{"formula": "monoclinic In2GeSiO7", "sg": "Cm", "case": "neutral In monovacancy (VIn), cell size N_atoms = 33", "xc": "revPBE", "net spin magnetic moment per cell [μ_B]": 3, "maximum site-projected spin moment [μ_B]": 0.348}
{"formula": "trigonal ordered Mg0.5Zn0.5O", "sg": "P3m1", "case": "Fe at the Zn position (FeZn) (site 2 of 3), doped with 11.1% iron", "xc": "PBEsol", "remark": "doubtful: the moment doesn't fit the electron count, so bands are partly filled on this k-mesh", "net spin magnetic moment per cell [μ_B]": 4.462, "maximum site-projected spin moment [μ_B]": 3.344}
{"formula": "Ge3Sn3N8", "sg": "R-3m", "case": "Al substituting for Sn, 1 in 6", "xc": "PBEsol", "net spin magnetic moment per cell [μ_B]": 0.919, "maximum site-projected spin moment [μ_B]": 0.057}
{"formula": "orthorhombic AlIn2As2Sb", "sg": "Imm2", "case": "neutral Sb monovacancy (VSb), cell size N_atoms = 30", "xc": "LDA", "remark": "doubtful", "net spin magnetic moment per cell [μ_B]": 0.000, "maximum site-projected spin moment [μ_B]": 0.000}
{"formula": "trigonal ordered In0.25Ga0.75Se0.75S0.25", "sg": "P3m1", "case": "neutral Se-on-In antisite (SeIn), cell size N_atoms = 32", "xc": "vdW-DF-cx", "net spin magnetic moment per cell [μ_B]": 0.973, "maximum site-projected spin moment [μ_B]": 0.306}
{"formula": "cubic perovskite strontium titanium oxide", "case": "neutral Ti-on-Sr antisite (TiSr), cell size N_atoms = 40", "xc": "PBE", "net spin magnetic moment per cell [μ_B]": 1.998, "maximum site-projected spin moment [μ_B]": 1.577}
{"formula": "Bi2Sb4Te9", "case": "neutral Sb vacancy (site 1 of 4) in a sheet, 30-atom cell", "xc": "PBE+D3(BJ)", "remark": "doubtful: the moment doesn't fit the electron count, so bands are partly filled on this k-mesh", "net spin magnetic moment per cell [μ_B]": 0.512, "maximum site-projected spin moment [μ_B]": 0.144}
{"formula": "tetragonal NbMnLiO4", "sg": "P4_322", "case": "neutral Li-on-Mn antisite (LiMn), cell size N_atoms = 28", "xc": "PBE", "net spin magnetic moment per cell [μ_B]": 14, "maximum site-projected spin moment [μ_B]": 4.357}